Simulation summary

polar orthorhombic (Pca21) HfO2 with Eu on 18.8% of the cation sites and compensating vacancies on 4.69% of the O sites (cell and ions relaxed to zero stress, single Hf26Eu6O61 SQS cell) was studied in r2SCAN+rVV10 (remark: the polar phase is strongly distorted; a more distorted form of the stress-free polar phase is lower), where its Eu effective coordination number equals 6.7, its mean bond length around Eu equals 2.322 angstrom, its Hf effective coordination number equals 6.4, its mean bond length around Hf equals 2.123 angstrom, its O effective coordination number equals 3.3 and its mean bond length around O equals 2.146 angstrom.